Relaxed structures from a DFT study of these cases:
- tricarbonyl(cycloheptatriene)molybdenum adsorbed on a full inhibitor layer of butylphosphonic acid (bound by BuPO3H2 → PC4H10O3* + ½ H2; 5.4 per nm²) on bare W(110)
- the reaction [C4H11O3P]* + Mo(cht)(CO)3 → [C4H11O3P]Mo(cht)(CO)2* + CO (Mo(cht)(CO)3 = tricarbonyl(cycloheptatriene)molybdenum) at a full inhibitor layer of butylphosphonic acid (bound by BuPO3H2 → PC4H10O3* + ½ H2; 5.4 per nm²) on bare W(110)
- the reaction Mo(cht)(CO)3 → Mo(cht)(CO)2* + CO* (Mo(cht)(CO)3 = tricarbonyl(cycloheptatriene)molybdenum) at a full inhibitor layer of butylphosphonic acid (bound by BuPO3H2 → PC4H10O3* + ½ H2; 5.4 per nm²) on bare W(110)
- the reaction Mo(cht)(CO)3 → C10H7MoO3* + H* (by C-H scission; Mo(cht)(CO)3 = tricarbonyl(cycloheptatriene)molybdenum) at a full inhibitor layer of butylphosphonic acid (bound by BuPO3H2 → PC4H10O3* + ½ H2; 5.4 per nm²) on bare W(110)
- tricarbonyl(cycloheptatriene)molybdenum adsorbed on a full inhibitor layer of butylphosphonic acid (bound by BuPO3H2 → PC4H10O3* + ½ H2; 5.4 per nm²), less one molecule per cell, on bare W(110)
- the reaction [C4H10O3P]* + Mo(cht)(CO)3 → [C4H10O3P]Mo(cht)(CO)2* + CO (Mo(cht)(CO)3 = tricarbonyl(cycloheptatriene)molybdenum) at a full inhibitor layer of butylphosphonic acid (bound by BuPO3H2 → PC4H10O3* + ½ H2; 5.4 per nm²), less one molecule per cell, on bare W(110)
- the reaction Mo(cht)(CO)3 → Mo(cht)(CO)2* + CO* (Mo(cht)(CO)3 = tricarbonyl(cycloheptatriene)molybdenum) at a full inhibitor layer of butylphosphonic acid (bound by BuPO3H2 → PC4H10O3* + ½ H2; 5.4 per nm²), less one molecule per cell, on bare W(110)
- the reaction Mo(cht)(CO)3 → C10H7MoO3* + H* (by C-H scission; Mo(cht)(CO)3 = tricarbonyl(cycloheptatriene)molybdenum) at a full inhibitor layer of butylphosphonic acid (bound by BuPO3H2 → PC4H10O3* + ½ H2; 5.4 per nm²), less one molecule per cell, on bare W(110)

They can include metastable forms and reference structures, such as a clean host or a free molecule. Learned potentials proposed many of the starting structures, and made any amorphous part.

A slab (C42H88MoO27P8W84), relaxed in r2SCAN+rVV10 with the first 42 atoms held:
250
Lattice="12.9382 0 0 -5.9863 11.47 0 0 0 32.5" pbc="T T F"
W 3.862 0.273 6
W 11.586 0.819 6
W 6.373 1.365 6
W 1.159 1.912 6
W 8.883 2.458 6
W 3.669 3.004 6
W -1.545 3.55 6
W 6.179 4.096 6
W 0.965 4.643 6
W 8.69 5.189 6
W 3.476 5.735 6
W -1.738 6.281 6
W 5.986 6.827 6
W 0.772 7.374 6
W 8.497 7.92 6
W 3.283 8.466 6
W -1.931 9.012 6
W 5.793 9.558 6
W 0.579 10.104 6
W -4.635 10.651 6
W 3.09 11.197 6
W 0 0 8.235
W 7.724 0.546 8.235
W 2.51 1.092 8.235
W 10.235 1.639 8.235
W 5.021 2.185 8.235
W -0.193 2.731 8.235
W 7.531 3.277 8.235
W 2.317 3.823 8.235
W 10.042 4.37 8.235
W 4.828 4.916 8.235
W -0.386 5.462 8.235
W 7.338 6.008 8.235
W 2.124 6.554 8.235
W -3.09 7.101 8.235
W 4.635 7.647 8.235
W -0.579 8.193 8.235
W 7.145 8.739 8.235
W 1.931 9.285 8.235
W -3.283 9.832 8.235
W 4.441 10.378 8.235
W -0.772 10.924 8.235
W 8.486 7.906 10.445
W -1.928 9.017 10.439
W 3.859 0.281 10.466
W 11.591 0.831 10.478
W 6.378 1.369 10.48
W 1.152 1.907 10.475
W 8.903 2.468 10.472
W 3.667 3.01 10.475
W -1.551 3.524 10.461
W 6.184 4.106 10.47
W 0.966 4.641 10.473
W 8.692 5.18 10.477
W 3.479 5.742 10.472
W -1.726 6.273 10.452
W 5.977 6.821 10.473
W 0.788 7.396 10.464
W 3.279 8.461 10.47
W 5.779 9.556 10.48
W 0.575 10.103 10.461
W -4.647 10.655 10.455
W 3.09 11.2 10.486
W -0.394 5.448 12.547
W 7.692 0.554 12.623
W 2.337 3.829 12.632
W -3.052 7.131 12.608
W -3.308 9.815 12.569
W 4.444 10.355 12.625
W -0.802 10.924 12.649
W 0.012 0.006 12.673
W 2.53 1.057 12.68
W 10.243 1.644 12.723
W 5.016 2.198 12.664
W -0.184 2.715 12.707
W 7.556 3.286 12.668
W 10.059 4.373 12.703
W 4.851 4.927 12.705
W 7.388 5.995 12.701
W 2.077 6.577 12.666
W 4.606 7.621 12.695
W -0.576 8.192 12.664
W 7.12 8.711 12.65
W 1.942 9.331 12.696
O 10.044 1.386 14.817
O 5.062 2.288 14.842
O 7.498 3.209 14.762
O 9.965 4.726 14.828
O 5.009 5.009 14.791
O 7.707 5.988 14.777
O -3.041 7.248 14.765
O -0.449 8.147 14.764
O 7.09 8.756 14.753
O 1.864 9.274 14.812
O -3.313 9.77 14.809
O -1.042 10.904 14.841
O 6.94 11.314 14.835
O 2.71 0.797 14.864
O 0.028 2.703 14.857
O 2.411 3.637 14.924
O 1.653 6.745 14.894
O 4.546 7.48 14.891
H -3.089 8.797 15.02
H 3.157 3.023 15.113
H 6.327 0.148 15.214
O 7.077 0.809 15.269
P 9.162 5.989 15.259
P 0.988 8.124 15.29
H 4.546 9.03 15.258
O 4.883 9.98 15.278
P -2.489 11.05 15.314
P 6.48 2.294 15.399
P 6.478 9.978 15.407
H 0.897 5.615 15.506
P 1.019 3.427 15.713
P 4.706 6.184 15.703
H 12.284 0.936 15.898
H 10.078 3.736 15.889
H 2.63 6.19 15.936
O 0.546 4.85 16.093
P 10.286 1.605 16.277
O 3.394 5.906 16.522
O 11.734 1.161 16.701
O 10.1 3.089 16.696
H 6.678 5.588 16.76
H 6.413 7.286 16.901
H -1.743 8.904 16.908
H 1.317 1.51 16.986
C 5.919 6.32 17.021
H 8.231 0.746 17.107
C 6.465 2.767 17.133
H 6.01 3.761 17.131
C 9.166 5.987 17.052
C 0.878 8.169 17.079
C -2.494 10.912 17.102
C 1.415 2.57 17.227
H 7.604 9.017 17.208
C 6.953 9.894 17.152
H 0.131 8.933 17.294
H -5.345 10.762 17.327
H 3.57 11.097 17.261
H 4.355 0.014 17.437
C 9.273 0.671 17.408
H 2.474 2.761 17.438
H 7.515 2.902 17.414
H 8.581 5.112 17.351
H 8.587 6.863 17.36
H 0.438 7.213 17.381
H -1.825 5.122 17.454
H 3.002 7.947 17.477
H -3.375 11.413 17.506
H -1.868 6.866 17.578
H -3.337 8.984 17.607
C -2.36 9.474 17.609
C -2.438 5.959 17.794
H 2.354 9.55 17.771
H 4.673 1.858 17.876
C 2.142 8.485 17.879
H 6.108 0.847 18.047
C 5.738 1.878 18.127
H -0.474 3.121 18.147
H 5.167 9.044 18.058
C 5.906 9.828 18.258
H 5.362 10.772 18.288
C 0.564 2.949 18.443
H 4.753 5.256 18.512
C 5.433 6.112 18.456
H 4.843 6.974 18.786
C 9.47 1.119 18.859
H 0.946 3.882 18.863
H 0.167 0.943 19.05
H 9.127 2.155 18.969
H 1.133 6.15 18.968
C -1.757 9.412 19.01
H -0.85 10.029 19.031
H 10.536 1.135 19.113
H 7.103 4.952 19.143
H 7.358 6.67 19.237
H -1.43 8.391 19.214
C -2.705 5.831 19.294
C 6.607 5.894 19.404
H 2.838 6.141 19.369
C 1.969 8.124 19.355
H 7.686 0.125 19.533
C 0.614 1.843 19.489
H 9.617 4.936 19.452
C 5.885 2.352 19.568
C 1.888 6.624 19.597
H -3.322 6.678 19.622
H 7.071 8.61 19.592
C 6.582 9.59 19.605
H 1.661 1.604 19.709
H 5.437 3.345 19.659
H 1.071 8.62 19.745
H 7.387 10.322 19.723
C 8.733 0.219 19.842
H 6.948 2.465 19.805
H 3.165 10.681 19.781
H -0.827 4.909 19.852
H 2.805 8.53 19.931
H -3.119 10.853 19.915
H -0.859 6.647 20.105
C -2.709 9.859 20.11
C -1.463 5.739 20.162
H -3.548 9.166 20.195
H 4.155 1.312 20.345
H 5.667 0.41 20.519
C 5.222 1.407 20.558
H -1.151 2.465 20.589
O 3.006 3.759 20.619
H 1.635 6.397 20.633
H 4.805 8.989 20.707
C -0.105 2.206 20.779
C 5.641 9.686 20.793
C 6.214 5.879 20.871
H 5.227 10.693 20.877
H 5.475 5.103 21.082
H -2.206 9.895 21.078
H -1.719 5.583 21.211
H 5.77 6.831 21.172
C 8.808 0.72 21.277
H 0.362 3.068 21.257
H 8.33 1.698 21.381
H -0.09 1.378 21.491
H 7.086 5.697 21.505
H 9.846 0.834 21.601
H 5.315 1.771 21.583
C 3.054 4.134 21.718
H 6.157 9.461 21.729
H 8.319 0.03 21.967
O 3.301 7.717 22.568
C 3.186 6.618 22.914
H 5.717 3.352 23.106
O -0.043 4.919 23.257
C 1.107 4.858 23.382
Mo 3.06 4.765 23.568
H 6.109 5.585 23.75
H 4.122 1.852 24.011
C 5.157 3.723 23.96
C 5.398 5.028 24.348
C 4.137 2.846 24.443
C 3.07 3.154 25.311
H 2.34 2.368 25.46
C 5.008 5.615 25.681
H 5.335 6.655 25.71
C 2.756 4.42 25.898
C 3.515 5.575 25.882
H 1.751 4.495 26.3
H 3.038 6.474 26.253
H 5.527 5.097 26.499

A slab (C42H88MoO27P8W84), relaxed in r2SCAN+rVV10 with the first 42 atoms held:
250
Lattice="12.9382 0 0 -5.9863 11.47 0 0 0 32.5" pbc="T T F"
W 3.862 0.273 6
W 11.586 0.819 6
W 6.373 1.365 6
W 1.159 1.912 6
W 8.883 2.458 6
W 3.669 3.004 6
W -1.545 3.55 6
W 6.179 4.096 6
W 0.965 4.643 6
W 8.69 5.189 6
W 3.476 5.735 6
W -1.738 6.281 6
W 5.986 6.827 6
W 0.772 7.374 6
W 8.497 7.92 6
W 3.283 8.466 6
W -1.931 9.012 6
W 5.793 9.558 6
W 0.579 10.104 6
W -4.635 10.651 6
W 3.09 11.197 6
W 0 0 8.235
W 7.724 0.546 8.235
W 2.51 1.092 8.235
W 10.235 1.639 8.235
W 5.021 2.185 8.235
W -0.193 2.731 8.235
W 7.531 3.277 8.235
W 2.317 3.823 8.235
W 10.042 4.37 8.235
W 4.828 4.916 8.235
W -0.386 5.462 8.235
W 7.338 6.008 8.235
W 2.124 6.554 8.235
W -3.09 7.101 8.235
W 4.635 7.647 8.235
W -0.579 8.193 8.235
W 7.145 8.739 8.235
W 1.931 9.285 8.235
W -3.283 9.832 8.235
W 4.441 10.378 8.235
W -0.772 10.924 8.235
W -1.723 6.275 10.447
W 8.49 7.913 10.444
W -1.925 9.023 10.438
W 3.856 0.276 10.47
W 11.589 0.83 10.479
W 6.376 1.367 10.48
W 1.148 1.907 10.473
W 8.899 2.465 10.471
W 3.663 3.009 10.475
W -1.554 3.524 10.461
W 6.181 4.103 10.469
W 0.965 4.641 10.474
W 8.688 5.176 10.469
W 3.479 5.741 10.473
W 5.978 6.82 10.475
W 0.791 7.397 10.463
W 3.282 8.46 10.471
W 5.782 9.556 10.481
W 0.577 10.102 10.461
W -4.645 10.656 10.46
W 3.091 11.199 10.486
W -0.394 5.45 12.544
W 7.687 0.552 12.626
W 2.33 3.83 12.635
W -3.051 7.123 12.56
W -3.306 9.808 12.618
W 4.449 10.353 12.629
W 0.012 0.008 12.675
W 2.527 1.06 12.686
W 10.237 1.643 12.722
W 5.018 2.202 12.664
W -0.195 2.716 12.707
W 7.558 3.289 12.668
W 10.054 4.372 12.687
W 4.847 4.925 12.711
W 7.384 5.992 12.68
W 2.079 6.577 12.668
W 4.608 7.619 12.695
W -0.57 8.196 12.663
W 7.129 8.712 12.651
W 1.944 9.33 12.699
W -0.808 10.923 12.66
O 2.726 0.855 14.834
O 10.031 1.39 14.818
O 5.079 2.298 14.817
O 7.514 3.21 14.765
O 9.979 4.76 14.85
O 5.015 5.015 14.794
O 7.697 6.017 14.801
O -3.003 7.23 14.812
O -0.447 8.144 14.761
O 7.098 8.752 14.757
O 1.866 9.271 14.817
O -3.294 9.782 14.761
O -1.054 10.943 14.81
O 6.946 11.315 14.838
O -0.022 2.704 14.859
O 2.385 3.594 14.945
O 1.654 6.744 14.89
O 4.549 7.483 14.897
H -3.24 8.189 15.026
H 3.007 2.836 15.061
H 6.294 0.158 15.195
O 7.07 0.801 15.252
P 9.121 5.947 15.307
P 0.988 8.121 15.292
H 4.551 9.031 15.251
O 4.889 9.98 15.262
P -2.536 11.033 15.258
P 6.488 2.29 15.388
P 6.486 9.976 15.406
H 0.897 5.62 15.485
P 0.976 3.425 15.712
P 4.7 6.185 15.707
H 12.273 0.918 15.899
H 10.101 3.718 15.92
H 2.624 6.19 15.93
O 0.527 4.86 16.071
P 10.275 1.588 16.278
O 3.386 5.909 16.521
O 11.716 1.132 16.701
O 10.103 3.075 16.712
H 6.66 5.577 16.78
H 6.405 7.279 16.919
H -1.747 8.939 16.872
H 1.273 1.516 17.002
C 5.907 6.316 17.034
H 8.209 0.745 17.098
C 6.456 2.76 17.124
H 6.005 3.754 17.114
C 9.142 5.982 17.093
C 0.868 8.149 17.08
C -2.529 10.928 17.052
C 1.355 2.579 17.237
H 7.6 9.023 17.219
C 6.938 9.892 17.156
H 0.104 8.895 17.299
H -5.372 10.765 17.345
H 3.538 11.086 17.256
H 4.31 0.045 17.384
C 9.248 0.663 17.404
H 7.503 2.89 17.419
H 8.562 5.109 17.407
H 8.561 6.859 17.394
H 0.445 7.18 17.368
H 2.408 2.783 17.458
H -1.846 5.123 17.495
H 2.988 7.948 17.508
H -3.417 11.419 17.455
H -1.886 6.871 17.581
H -3.346 8.992 17.56
C -2.376 9.498 17.57
H 4.651 1.864 17.842
C -2.453 5.969 17.822
H 2.32 9.546 17.789
C 2.118 8.479 17.896
H 6.074 0.842 18.032
H 5.149 9.016 18.031
C 5.712 1.875 18.109
H -0.547 3.12 18.143
C 5.876 9.807 18.246
H 5.321 10.744 18.274
C 0.49 2.952 18.445
H 4.726 5.257 18.517
C 5.414 6.107 18.467
H 4.831 6.973 18.799
C 9.443 1.107 18.857
H 0.864 3.886 18.869
H 9.113 2.147 18.965
H 1.167 6.118 18.958
C -1.787 9.447 18.978
H -0.887 10.074 19.005
H 0.091 0.947 19.052
H 10.508 1.108 19.117
H 7.073 4.932 19.153
H -1.452 8.43 19.193
C -2.711 5.876 19.326
H 7.338 6.648 19.267
C 6.581 5.874 19.419
H 2.853 6.166 19.43
C 1.921 8.12 19.369
H 7.641 0.139 19.52
C 0.536 1.846 19.492
H 9.608 4.989 19.512
C 5.842 2.35 19.551
H 5.39 3.341 19.636
C 1.88 6.619 19.616
H -3.319 6.735 19.638
H 7.043 8.599 19.586
C 6.535 9.569 19.601
H 1.583 1.607 19.714
H 1 8.591 19.734
H 7.323 10.315 19.74
C 8.688 0.217 19.835
H 6.902 2.466 19.799
H 3.105 10.673 19.775
H -0.841 4.948 19.899
H -3.176 10.876 19.857
H 2.731 8.552 19.965
H -0.844 6.695 20.079
H -3.588 9.187 20.143
C -2.756 9.889 20.064
C -1.46 5.8 20.182
H 4.108 1.304 20.308
H 5.621 0.409 20.504
C 5.171 1.405 20.534
H -1.226 2.486 20.587
O 2.957 3.747 20.606
H 1.592 6.388 20.642
H 4.752 8.922 20.667
C -0.185 2.212 20.78
C 5.573 9.633 20.775
C 6.179 5.845 20.884
H 5.139 10.63 20.865
H -2.266 9.937 21.039
H 5.43 5.075 21.08
H -1.705 5.689 21.239
H 5.745 6.799 21.195
C 8.763 0.716 21.27
H 0.291 3.065 21.266
H 8.303 1.703 21.371
H -0.183 1.38 21.489
H 7.045 5.645 21.521
H 9.8 0.809 21.602
H 5.249 1.773 21.559
C 3.014 4.106 21.71
H 6.077 9.407 21.717
H 8.254 0.036 21.956
O 3.271 7.67 22.592
C 3.153 6.569 22.93
H 5.7 3.329 23.083
O -0.075 4.872 23.273
C 1.076 4.81 23.394
Mo 3.03 4.711 23.567
H 6.066 5.56 23.747
C 5.138 3.684 23.941
H 4.121 1.803 23.971
C 5.364 4.988 24.342
C 4.129 2.791 24.416
C 3.061 3.079 25.291
H 2.337 2.285 25.43
C 4.974 5.558 25.683
H 5.288 6.601 25.719
C 2.737 4.333 25.895
C 3.483 5.497 25.892
H 1.732 4.393 26.301
H 2.997 6.386 26.275
H 5.504 5.04 26.493

A slab (C38H78MoO24P7W84), relaxed in r2SCAN+rVV10 with the first 42 atoms held:
232
Lattice="12.9382 0 0 -5.9863 11.47 0 0 0 32.5" pbc="T T F"
W 3.862 0.273 6
W 11.586 0.819 6
W 6.373 1.365 6
W 1.159 1.912 6
W 8.883 2.458 6
W 3.669 3.004 6
W -1.545 3.55 6
W 6.179 4.096 6
W 0.965 4.643 6
W 8.69 5.189 6
W 3.476 5.735 6
W -1.738 6.281 6
W 5.986 6.827 6
W 0.772 7.374 6
W 8.497 7.92 6
W 3.283 8.466 6
W -1.931 9.012 6
W 5.793 9.558 6
W 0.579 10.104 6
W -4.635 10.651 6
W 3.09 11.197 6
W 0 0 8.235
W 7.724 0.546 8.235
W 2.51 1.092 8.235
W 10.235 1.639 8.235
W 5.021 2.185 8.235
W -0.193 2.731 8.235
W 7.531 3.277 8.235
W 2.317 3.823 8.235
W 10.042 4.37 8.235
W 4.828 4.916 8.235
W -0.386 5.462 8.235
W 7.338 6.008 8.235
W 2.124 6.554 8.235
W -3.09 7.101 8.235
W 4.635 7.647 8.235
W -0.579 8.193 8.235
W 7.145 8.739 8.235
W 1.931 9.285 8.235
W -3.283 9.832 8.235
W 4.441 10.378 8.235
W -0.772 10.924 8.235
W -1.541 3.548 10.435
W 3.864 0.282 10.471
W 11.586 0.825 10.47
W 6.373 1.365 10.479
W 1.153 1.909 10.471
W 8.894 2.459 10.461
W 3.664 3.013 10.481
W 6.183 4.099 10.477
W 0.971 4.64 10.479
W 8.693 5.19 10.473
W 3.482 5.737 10.48
W -1.726 6.285 10.455
W 5.981 6.819 10.483
W 0.786 7.395 10.465
W 8.49 7.908 10.457
W 3.285 8.46 10.478
W -1.934 9.017 10.453
W 5.786 9.552 10.486
W 0.572 10.104 10.468
W -4.647 10.653 10.462
W 3.077 11.182 10.458
W 7.725 0.549 12.643
W 10.237 1.636 12.569
W 7.571 3.273 12.649
W 10.063 4.371 12.64
W -0.399 5.454 12.553
W -3.052 7.119 12.641
W -3.311 9.815 12.591
W 0.003 0.029 12.681
W 2.537 1.066 12.661
W 5.046 2.193 12.682
W -0.218 2.73 12.699
W 2.329 3.827 12.655
W 4.844 4.911 12.732
W 7.379 5.999 12.688
W 2.066 6.565 12.675
W 4.609 7.613 12.693
W -0.582 8.192 12.679
W 7.123 8.724 12.677
W 1.941 9.324 12.687
W 4.442 10.375 12.655
W -0.793 10.926 12.659
O 2.745 0.859 14.849
O 5.218 2.219 14.802
O -0.201 2.693 14.832
O 4.998 5.029 14.821
O 7.625 5.997 14.827
O -3.012 7.12 14.815
O -0.454 8.171 14.8
O 7.018 8.842 14.812
O 1.872 9.265 14.8
O 6.882 11.407 14.81
O 7.611 3.176 14.853
O 1.641 6.746 14.897
O 4.542 7.512 14.882
O -3.284 9.834 14.876
O -1.008 10.947 14.911
O 9.766 4.583 14.956
O 4.74 10.098 14.971
H 2.698 2.569 15.074
O 2.26 3.464 15.057
H 9.069 3.869 15.061
H -2.941 8.929 15.087
H 4.382 9.175 15.101
H 6.637 0.022 15.213
O 7.312 0.742 15.158
P 9.048 5.999 15.337
P 0.988 8.128 15.302
P 6.334 10.098 15.319
P 6.608 2.176 15.402
H 0.875 5.628 15.43
P -2.447 11.132 15.36
P 0.786 3.409 15.695
P 4.711 6.226 15.71
H 2.636 6.211 15.939
O 0.422 4.884 15.984
O 3.4 5.986 16.549
H 6.609 7.191 16.676
H -1.655 5.557 16.845
H 6.508 5.493 17.045
C 5.926 6.415 17.026
H 0.986 1.548 17.108
C 9.166 5.971 17.126
C 1.005 8.198 17.105
C 6.377 10.096 17.106
C -2.658 11.139 17.144
H 11.719 0.687 17.237
C 6.372 2.441 17.152
H 5.902 3.433 17.179
H 2.215 9.976 17.215
H 2.308 0.046 17.27
C 0.917 2.624 17.288
H -3.002 9.007 17.34
H 0.5 10.291 17.333
H 7.436 10.166 17.38
H 5.6 1.745 17.486
H 8.669 5.054 17.46
H 8.599 6.804 17.545
H 1.773 7.502 17.451
H 0.045 7.815 17.464
H 6.032 9.12 17.453
H 3.986 0.425 17.578
H 8.473 2.771 17.636
C -2.312 5.995 17.598
H 4.496 10.992 17.643
H 3.025 2.881 17.692
H -1.996 7.036 17.704
C 1.286 9.599 17.656
H -0.046 2.8 17.782
C 5.564 11.21 17.761
C -2.521 9.818 17.901
H -1.465 9.55 17.997
C 7.563 2.38 18.108
C 2.065 3.161 18.141
H 2.047 4.255 18.125
H 7.773 1.335 18.356
C 5.366 6.73 18.412
H 4.662 7.565 18.352
H 10.643 4.187 18.745
H 0.047 5.184 18.746
H 4.777 5.879 18.772
C -2.111 5.256 18.916
H 7.243 4.24 19.126
H 6.994 7.964 19.111
C 1.389 9.623 19.18
H -4.242 10.051 19.171
C 5.904 11.36 19.239
H 0 0.198 19.342
H 3.507 9.225 19.326
C -3.16 9.922 19.285
C 7.242 3.173 19.377
H 7.203 6.261 19.443
C 6.456 7.061 19.429
H 11.063 1.875 19.464
C -0.713 5.462 19.481
H 2.517 7.77 19.454
H 1.477 10.665 19.502
O 5.308 0.605 19.598
H 2.182 1.592 19.618
C 1.998 2.672 19.582
H -2.862 5.575 19.649
H 0.45 9.257 19.613
H 6.218 2.943 19.682
H -0.549 6.513 19.733
H -3.256 7.796 19.725
C 2.568 8.828 19.723
H 5.828 10.382 19.731
H -2.801 10.827 19.777
H 9.942 0.582 19.874
C 10.989 0.892 19.937
H 0.981 2.819 19.964
H 4.016 3.241 20.134
C -2.885 8.72 20.175
H 9.216 3.128 20.291
H -1.811 8.602 20.349
H -0.547 4.872 20.385
C 8.176 2.914 20.546
C 2.99 3.4 20.474
H 2.801 4.478 20.462
C 5.332 0.493 20.76
C 5.901 7.257 20.833
H 2.627 8.878 20.812
H 8.114 1.868 20.859
H 5.161 8.06 20.855
H 11.246 1.009 20.992
H -3.367 8.838 21.148
H 5.412 6.346 21.186
H 7.903 3.53 21.406
H 2.927 3.059 21.507
H 6.69 7.51 21.543
H 2.026 10.787 21.867
H 0.504 8.986 22.027
O 2.168 0.366 22.222
C 3.31 0.356 22.42
Mo 5.256 0.319 22.688
C 5.311 2.286 22.8
C 0.44 9.733 22.81
C 1.416 10.773 22.764
O 5.406 3.436 22.89
H 8.243 1.141 23.345
H -1.358 8.813 23.457
C 7.545 0.366 23.639
C -0.674 9.626 23.67
C -1.081 10.536 24.693
H -2.1 10.397 25.042
C 7.075 0.375 25.072
C 5.586 0.167 25.176
H 7.32 1.343 25.508
H 1.628 11.09 25.659
H 5.041 0.816 25.85

A slab (C38H78MoO24P7W84), relaxed in r2SCAN+rVV10 with the first 42 atoms held:
232
Lattice="12.9382 0 0 -5.9863 11.47 0 0 0 32.5" pbc="T T F"
W 3.862 0.273 6
W 11.586 0.819 6
W 6.373 1.365 6
W 1.159 1.912 6
W 8.883 2.458 6
W 3.669 3.004 6
W -1.545 3.55 6
W 6.179 4.096 6
W 0.965 4.643 6
W 8.69 5.189 6
W 3.476 5.735 6
W -1.738 6.281 6
W 5.986 6.827 6
W 0.772 7.374 6
W 8.497 7.92 6
W 3.283 8.466 6
W -1.931 9.012 6
W 5.793 9.558 6
W 0.579 10.104 6
W -4.635 10.651 6
W 3.09 11.197 6
W 0 0 8.235
W 7.724 0.546 8.235
W 2.51 1.092 8.235
W 10.235 1.639 8.235
W 5.021 2.185 8.235
W -0.193 2.731 8.235
W 7.531 3.277 8.235
W 2.317 3.823 8.235
W 10.042 4.37 8.235
W 4.828 4.916 8.235
W -0.386 5.462 8.235
W 7.338 6.008 8.235
W 2.124 6.554 8.235
W -3.09 7.101 8.235
W 4.635 7.647 8.235
W -0.579 8.193 8.235
W 7.145 8.739 8.235
W 1.931 9.285 8.235
W -3.283 9.832 8.235
W 4.441 10.378 8.235
W -0.772 10.924 8.235
W -1.541 3.55 10.435
W 3.863 0.283 10.471
W 11.587 0.826 10.469
W 6.371 1.367 10.478
W 1.154 1.909 10.472
W 8.893 2.458 10.46
W 3.665 3.013 10.485
W 6.182 4.099 10.477
W 0.971 4.64 10.478
W 8.693 5.191 10.473
W 3.482 5.735 10.48
W -1.728 6.285 10.455
W 5.98 6.82 10.485
W 0.785 7.394 10.463
W 8.489 7.908 10.458
W 3.286 8.458 10.477
W -1.935 9.017 10.453
W 5.787 9.551 10.487
W 0.574 10.106 10.466
W -4.647 10.653 10.463
W 3.082 11.18 10.455
W 7.727 0.548 12.641
W 10.239 1.637 12.566
W 7.573 3.276 12.645
W 10.063 4.374 12.642
W -0.401 5.453 12.553
W -3.055 7.119 12.646
W -3.312 9.814 12.593
W 0.003 0.027 12.681
W 2.54 1.066 12.663
W 5.052 2.193 12.689
W -0.218 2.73 12.698
W 2.327 3.826 12.657
W 4.844 4.907 12.735
W 7.376 6 12.691
W 2.064 6.565 12.67
W 4.606 7.616 12.696
W -0.586 8.192 12.675
W 7.122 8.724 12.682
W 1.941 9.325 12.681
W 4.443 10.374 12.656
W -0.794 10.924 12.653
O 5.264 2.182 14.844
O -0.212 2.671 14.83
O 7.641 3.154 14.844
O 5.009 5.024 14.818
O 7.609 5.997 14.833
O -3.025 7.124 14.823
O -0.464 8.174 14.8
O 7.031 8.844 14.815
O 1.859 9.275 14.8
O 6.889 11.412 14.798
O 2.76 0.859 14.859
O 1.627 6.746 14.874
O 4.527 7.505 14.887
O -3.272 9.841 14.887
O -0.988 10.942 14.872
O 7.401 0.693 15
O 9.757 4.594 14.971
O 4.765 10.09 15.028
H 2.68 2.57 15.089
O 2.24 3.465 15.066
H 9.063 3.874 15.066
H -2.938 8.933 15.1
H 4.422 9.156 15.132
H 0.801 11.404 15.129
P 9.031 6.006 15.346
P 0.982 8.126 15.287
P 6.363 10.104 15.335
P 6.678 2.106 15.371
H 0.832 5.621 15.405
P -2.417 11.134 15.35
P 0.761 3.409 15.69
P 4.678 6.21 15.706
H 2.595 6.182 15.891
O 0.373 4.885 15.951
O 3.351 5.939 16.505
H 6.596 7.102 16.708
H -1.748 5.386 16.954
H 1.039 1.587 17.147
C 9.113 5.99 17.137
C 5.83 6.417 17.071
C 1.019 8.181 17.085
C 6.52 10.126 17.117
C -2.514 11.136 17.146
C 6.65 2.153 17.156
H 6.32 5.453 17.228
H 0.156 10.156 17.207
H 11.691 0.653 17.306
C 0.884 2.659 17.3
H 1.905 10.132 17.274
H -5.349 10.293 17.296
H 2.589 0.261 17.395
H 6.064 3.038 17.423
H 8.622 2.992 17.442
H 1.922 7.658 17.408
H -3.453 9.207 17.426
H 4.323 0.231 17.535
H 8.567 1.247 17.527
H 6.071 1.293 17.502
H 8.554 5.108 17.465
H 8.579 6.858 17.533
H 0.165 7.606 17.46
H 6.298 9.127 17.493
C -2.382 5.942 17.649
H -1.716 9.181 17.64
C 1.007 9.612 17.628
H -0.114 2.768 17.745
H -1.984 6.96 17.665
C 8.028 2.153 17.821
H 2.946 3.052 17.831
C -2.612 9.776 17.841
H 4.645 10.856 17.888
C 5.693 11.176 17.857
H 1.871 4.398 18.09
C 1.943 3.311 18.191
H 4.613 7.828 18.181
C 5.19 6.913 18.37
H 4.461 6.177 18.723
H -0.13 4.992 18.88
H 10.376 4.261 18.971
C -2.264 5.316 19.034
H 6.915 7.955 19.139
H 0.298 0.302 19.208
C 0.952 9.653 19.153
C 7.943 2.23 19.347
C -2.807 9.956 19.343
C 6.227 11.384 19.271
H 6.293 3.65 19.511
C 6.217 7.174 19.466
H 0.083 9.075 19.493
H 3.092 9.69 19.471
H -3.676 10.603 19.513
H 0.773 10.686 19.475
H 11.26 1.829 19.613
H 7.905 4.379 19.586
C -0.849 5.419 19.583
H 6.821 6.273 19.614
H 2.398 8.072 19.551
H 7.381 1.366 19.713
O 4.743 1.488 19.651
C 1.8 2.931 19.66
H -2.971 5.788 19.725
H -0.56 6.463 19.735
H -3.832 8.074 19.7
H 2.136 1.902 19.814
H 8.953 2.139 19.754
C 2.221 9.119 19.806
H 6.305 10.414 19.776
H -1.952 10.496 19.754
H 0.74 2.95 19.939
C 7.311 3.509 19.878
H -2.101 8.022 20.025
C 11.368 0.859 20.108
C -2.992 8.65 20.096
H 10.364 0.453 20.26
H 3.639 3.879 20.315
H 2.206 4.905 20.441
H -0.74 4.902 20.538
C 2.574 3.881 20.561
H 4.973 8.486 20.667
C 4.822 1.243 20.789
C 5.575 7.581 20.785
H 2.183 9.182 20.895
H 7.256 3.497 20.969
H 11.817 1.031 21.088
H 4.916 6.792 21.156
H -3.188 8.834 21.155
H 2.476 3.609 21.612
H 6.325 7.777 21.553
H 1.552 11.389 21.635
H 0.037 9.578 21.783
O 1.738 0.829 22.321
C 2.884 0.856 22.496
C 0.027 10.275 22.612
C 0.996 11.322 22.565
Mo 4.838 0.867 22.693
C 4.84 2.815 22.985
H 7.869 1.65 23.204
O 4.899 3.954 23.178
H -1.726 9.313 23.314
C 7.184 0.86 23.493
C -1.031 10.116 23.531
C -1.374 10.959 24.632
C 6.805 0.776 24.95
H -2.368 10.795 25.036
C 5.325 0.561 25.134
H 7.081 1.714 25.433
H 1.39 11.453 25.452
H 4.825 1.168 25.88
